DFT results

When the pyrochlore In$_{2}$O$_{7}$Pt$_{2}$ (110) surface is calculated with r2SCAN meta-GGA, the ionization potential is 5.62 eV.